Simulation summary

Compound; Space group; Case; Theory; Remark; Result
low-density non-crystalline InGaZnO4 (mass density 5.53 g/cm³); -; "O atom (neighbours Ga at 1.86 Å (which has 4 O), Ga at 1.94 Å (4 O), In at 2.06 Å (5 O); 2.79 Å from the defect) at interstitial H (charge -1; as H on metal; nearest metals Ga at 1.6 Å, Zn at 1.7 Å, Ga at 3.1 Å, Ga at 3.1 Å and Ga at 3.1 Å)"; HSE06 ΔSCF on r2SCAN geometries; "not checked against measurements; a learned potential made the glass; usually not the lowest form at this charge; without the cell's charged background, about 0.2 eV higher per unit of positive charge"; ΔBE(O 1s) relative to the O mean in the defect-free film -0.18 eV
amorphous HfO2 on amorphous InGa3Zn2O8; -; "O atom (bonded to 2 Ga at 1.93 to 2.00 Å, 1 Zn at 1.97 Å and 1 In at 2.36 Å; 2.4 Å from the defect's centre; 4.7 Å into the amorphous InGa3Zn2O8 from the interface) at an O vacancy (charge 0; 4.1 Å into the amorphous InGa3Zn2O8 from the interface) in a stack"; PBEsol ΔSCF on HSE06 geometries; "atoms' shifts narrowly missed their lab check; one small model of the interface; includes a wider rearrangement of the stack"; "O 1s core-level shift relative to the same atom in the defect-free structure 0.14 eV; initial-state O 1s binding energy shift relative to the same atom in the defect-free structure 0.36 eV; contribution of final-state screening to the oxygen 1s XPS shift compared with the same atom without the defect -0.22 eV"
amorphous In-Ga oxide (In:Ga = 1:5); -; "O atom (of a hydroxyl; neighbours Ga at 1.96 Å (which has 5 O), In at 2.15 Å (6 O); H at 0.995 Å; 1.0 Å from the defect) at interstitial H (charge +1; as a hydroxyl; nearest metals Ga at 2.4 Å, Ga at 2.5 Å, In at 2.5 Å, Ga at 2.8 Å and Ga at 2.9 Å)"; r2SCAN ΔSCF; "a learned potential made the glass; without the cell's charged background, about 0.2 eV higher per unit of positive charge"; ΔBE(O 1s) relative to the O mean in the defect-free film 1.38 eV
amorphous In-Ga-Zn-O (In:Ga:Zn = 2:1:1); -; "O atom (neighbours Ga at 1.92 Å (which has 3 O), In at 2.15 Å (5 O), In at 2.23 Å (6 O), In at 2.39 Å (6 O); 3.2 Å from the defect) at an O vacancy (charge 0; the missing O was bonded to 1 In, 1 Ga and 1 Zn; nearest metals Ga at 1.5 Å, In at 1.9 Å, Zn at 2.5 Å, Ga at 3.4 Å and Zn at 3.5 Å)"; HSE06 ΔSCF on r2SCAN geometries; "not checked against measurements; a learned potential made the glass"; ΔBE(O 1s) relative to the O mean in the defect-free film -0.49 eV
amorphous In-Ga-Zn-O (In:Ga:Zn = 1:3:6); -; O atom (neighbours Ga at 1.82 Å (which has 4 O), Zn at 1.97 Å (5 O), In at 2.03 Å (6 O)), defect-free, melt-quenched sample 4; r2SCAN ΔSCF; "not checked against measurements; a learned potential made the glass"; ΔBE(O 1s) relative to the O mean in the defect-free film -0.24 eV
Mo(110)/a-Al2O3/Mo(110) (+6.2 O/nm²); -; "O atom (bonded to 2 Al at 1.73 to 1.84 Å and 1 Mg at 1.93 Å; bonded to the added Mg; 3.8 Å into the amorphous Al2O3 from the electrode's outer plane) at Mg on Al's site (2.5 Å into the amorphous Al2O3 from the electrode's outer plane) in a stack"; PBEsol ΔSCF on r2SCAN geometries; "atoms' shifts narrowly missed their lab check; one small model of the interface; the stack has a lower, rebuilt form"; "O 1s core-level shift relative to the same atom in the defect-free structure -0.87 eV; initial-state O 1s binding energy shift relative to the same atom in the defect-free structure -0.87 eV; contribution of final-state screening to the oxygen 1s XPS shift compared with the same atom without the defect 0.00 eV"
amorphous HfO2 bearing 6.7 OH groups per square nanometer; -; "O atom (bonded to H and C, and to Hf of the surface; donating an H bond to O) of intact adsorbed hexafluoroacetylacetone (enol), 0.84 nm⁻² coverage"; r2SCAN ΔSCF on r2SCAN+rVV10 geometries; "not checked against measurements; one small patch, and a learned potential made the glass; at best metastable, as a reacted form is lower; a bond of the surface opens"; "core-level O 1s binding-energy shift (relative to O bonded to H and C in gaseous Hhfac) -2.32 eV; initial-state part of the O 1s shift (relative to O bonded to H and C in gaseous Hhfac) -1.07 eV; final-state (screening) part of the O 1s shift (relative to O bonded to H and C in gaseous Hhfac) -1.25 eV"
amorphous In-Ga-Zn-O (In:Ga:Zn = 4:1:1); -; O atom (neighbours In at 2.04 Å (which has 5 O), In at 2.08 Å (5 O), In at 2.11 Å (5 O)), defect-free, melt-quenched sample 2; HSE06 ΔSCF on r2SCAN geometries; "not checked against measurements; a learned potential made the glass"; ΔBE(O 1s) relative to the O mean in the defect-free film -0.20 eV
Si(100)-(2×1) with two Cl atoms per dimer, one at each end; -; "O atom (in C2H4O; bonded to C, and to Si of the surface) of reacted MeCHO (inserted into a surface Si-Si bond), 0.85 nm⁻² coverage"; r2SCAN ΔSCF on r2SCAN+rVV10 geometries; "not checked against measurements; other products may be lower"; "core-level O 1s binding-energy shift (relative to O bonded to C in gaseous MeCHO) -1.28 eV; initial-state part of the O 1s shift (relative to O bonded to C in gaseous MeCHO) 1.52 eV; final-state (screening) part of the O 1s shift (relative to O bonded to C in gaseous MeCHO) -2.80 eV"
beta-Si3N4; -; C–O complex (C_N–O_i), charge -1, on the N site with 3 Si at 1.73 to 1.74 Å, atom: O with 1 C at 1.49 Å and 1 Si at 1.87 Å, part of the defect; PBEsol ΔSCF on r2SCAN geometries; such values missed their lab check; O 1s core-level shift with respect to O_N in the +1 charge state -4.11 eV
amorphous InGaZn4O7 with an amorphous Al2O3 overlayer; -; "O atom (bonded to 1 Ga at 1.87 Å and 3 Zn at 1.94 to 2.12 Å; 2.2 Å into the amorphous InGaZn4O7 from the interface) in a stack"; r2SCAN ΔSCF on HSE06 geometries; "atoms' shifts narrowly missed their lab check; one small model of the interface"; oxygen 1s binding energy minus its average over the interior of the amorphous InGaZn4O7 layer 0.18 eV
H-terminated Si0.5Ge0.5(100)-(2×1) (one H per dimer atom); -; "O atom (in C2H2F3O2; bonded to H and C) of reacted CF3COOH (turned into C2H2F3O2 (with H from the slab, on Si)), 0.82 nm⁻² coverage"; r2SCAN ΔSCF on r2SCAN+rVV10 geometries; "not checked against measurements; one random arrangement of the alloy; other products may be lower"; "O 1s binding energy shift relative to O bonded to H and C in gas-phase CF3COOH -3.33 eV; initial-state part of the O 1s shift (relative to O bonded to H and C in gaseous CF3COOH) -1.33 eV; final-state (screening) part of the O 1s shift (relative to O bonded to H and C in gaseous CF3COOH) -2.00 eV"
In-Ga-O in the amorphous phase (In:Ga at. ratio 1:1); -; O atom (neighbours In at 2.12 Å (which has 5 O), In at 2.17 Å (6 O), In at 2.20 Å (6 O), In at 2.30 Å (6 O)), defect-free, melt-quenched sample 3; LAK ΔSCF on r2SCAN geometries; "not checked against measurements; a learned potential made the glass"; ΔBE(O 1s) relative to the O mean in the defect-free film -0.12 eV
anatase TiO2; I41/amd; Sn on Ti's site, charge 0, atom: O with 2 Ti at 1.96 Å and 1 Sn at 2.06 Å, 2.1 Å from the defect; HSE06 ΔSCF on r2SCAN geometries; such values missed their lab check; ΔE_B(O 1s) relative to the perfect crystal -0.04 eV
low quartz (SiO2); -; N–vacancy complex (N_O–v_O), charge -1, atom: O with 2 Si at 1.61 to 1.67 Å, 2.5 Å from the defect; r2SCAN ΔSCF; such values missed their lab check; "ΔE_B(O 1s) relative to the perfect crystal -1.71 eV; initial-state contribution to the O 1s core-level shift relative to the perfect crystal -1.37 eV; final-state relaxation contribution to the O 1s BE shift from the perfect-lattice value -0.34 eV"
amorphous In-Ga-Zn-O (In:Ga:Zn = 10:1:1); -; "O atom (of a hydroxyl; neighbours In at 2.12 Å (which has 6 O), In at 2.20 Å (5 O); H at 0.968 Å; 0.97 Å from the defect) at an O vacancy holding two H (charge +2; as one H on metal and a hydroxyl; the missing O was bonded to 3 In; nearest metals In at 1.8 Å, In at 2.3 Å, In at 2.3 Å, In at 3.2 Å and In at 3.6 Å)"; r2SCAN ΔSCF; "a learned potential made the glass; without the cell's charged background, about 0.2 eV higher per unit of positive charge"; ΔBE(O 1s) relative to the O mean in the defect-free film 1.70 eV
amorphous In-Ga-Zn-O (In:Ga:Zn = 5:1:3); -; O atom (neighbours Zn at 2.02 Å (which has 4 O), Zn at 2.04 Å (4 O), In at 2.18 Å (5 O), In at 2.21 Å (6 O)), defect-free, melt-quenched sample 3; HSE06 ΔSCF on r2SCAN geometries; "not checked against measurements; a learned potential made the glass"; ΔBE(O 1s) relative to the O mean in the defect-free film 0.19 eV
Ga-Zn-O in the amorphous phase (Ga:Zn at. ratio 2:1); -; "O atom (of a hydroxyl; neighbours Zn at 1.94 Å (which has 4 O), Zn at 2.03 Å (3 O), Zn at 2.10 Å (4 O); H at 0.984 Å; 0.98 Å from the defect) at interstitial H (charge -1; as a hydroxyl; nearest metals Zn at 2.6 Å, Zn at 2.6 Å, Zn at 2.6 Å, Zn at 2.7 Å and Zn at 2.7 Å)"; HSE06 ΔSCF on r2SCAN geometries; "a learned potential made the glass; metals trap two of the electrons, and in HSE06 such forms are almost never as stable as charge +1; includes a lasting rearrangement of the glass; without the cell's charged background, about 0.2 eV higher per unit of positive charge"; ΔBE(O 1s) relative to the O mean in the defect-free film 0.51 eV
rutile SnO2; P42/mnm; Zn on Sn's site next to a vacancy of O, charge 0, atom: O with 2 Sn at 2.00 to 2.02 Å and 1 Zn at 2.10 Å, 2.1 Å from the defect; r2SCAN ΔSCF; such values missed their lab check; "ΔE_B(O 1s) relative to the perfect crystal -0.89 eV; initial-state contribution to the O 1s core-level shift relative to the perfect crystal -0.85 eV; final-state relaxation contribution to the O 1s BE shift from the perfect-lattice value -0.04 eV"
Ga-Zn-O in the amorphous phase (Ga:Zn at. ratio 5:1); -; "O atom (neighbours Ga at 1.76 Å (which has 3 O), Ga at 1.79 Å (4 O); 2.21 Å from the defect) at an O vacancy holding one H (charge +1; as H on metal; the missing O was bonded to 3 Ga; nearest metals Ga at 1.7 Å, Ga at 1.8 Å, Ga at 2.2 Å, Ga at 3.5 Å and Ga at 3.5 Å)"; LAK ΔSCF on r2SCAN geometries; "not checked against measurements; a learned potential made the glass; without the cell's charged background, about 0.2 eV higher per unit of positive charge"; ΔBE(O 1s) relative to the O mean in the defect-free film -0.52 eV
amorphous In-Ga-Zn-O (In:Ga:Zn = 2:1:3); -; "O atom (of a hydroxyl; neighbours Zn at 2.01 Å (which has 4 O), Zn at 2.02 Å (4 O), Zn at 2.04 Å (4 O); H at 0.979 Å; 0.98 Å from the defect) at interstitial H (charge +1; as a hydroxyl; nearest metals Zn at 2.5 Å, Zn at 2.5 Å, In at 2.7 Å, Zn at 2.7 Å and In at 3.0 Å)"; HSE06 ΔSCF on r2SCAN geometries; "a learned potential made the glass; without the cell's charged background, about 0.2 eV higher per unit of positive charge"; ΔBE(O 1s) relative to the O mean in the defect-free film 2.27 eV
hydroxylated m-ZrO2(-111) slab with 4.5 bridge-bonded OH per nm² of surface; -; "O atom (in C6H17N2OZr; bonded to H and Zr, and to Zr of the surface) of the adsorbed product of the step O-Zr(NEtMe)3* + H2O → O-Zr(NEtMe)2(OH)* + HNEtMe (earlier: Zr(NEtMe)4 binds at O-H and loses NEtMe as HNEtMe), 0.75 nm⁻² coverage"; PBEsol ΔSCF on r2SCAN+rVV10 geometries; "not checked against measurements; the product may have lower forms"; O 1s chemical shift referenced to the oxygen atom bonded to 2 H in the free H2O molecule -3.36 eV
1L WS2 covered by amorphous HfO2; -; "O atom (bonded to 2 Hf at 1.92 to 1.97 Å with an angle of 136°; 6.6 Å into the amorphous HfO2 from the interface) in a stack"; HSE06 ΔSCF on HSE06+D3(BJ) geometries; "atoms' shifts narrowly missed their lab check; one small model of the interface"; oxygen 1s binding energy minus its average over the interior of the amorphous HfO2 layer -0.54 eV
bare W(110) surface; -; "O atom (in C8H10O2Ru; bonded to C, and to W of the surface) of reacted tricarbonyl(2,3-dimethylbutadiene)ruthenium (split into C8H10O2Ru (on W) and CO (on W)), 0.88 nm⁻² coverage"; RPBE ΔSCF on r2SCAN+rVV10 geometries; "not checked against measurements; other products may be lower"; O 1s CLS after adding the surface's pre-adsorption work function (ref. O bonded to C in Ru(dmbd)(CO)3 gas) -3.48 eV